Simulation summary

compound  space group  theory  calculated largest energy gap near the Fermi level [eV]  calculated energy gap between occupied and unoccupied states [eV]  observed
MgMo$_{3}$S$_{4}$  P-1  r²SCAN0+SOC  2.853  2.853  -
Th2S3-type titanium(III) oxide  -  HISS  1.169  1.169  Ti2O3 (corundum, R-3c): band gap 0.2 eV (approximate, semiconducting phase below 390 K)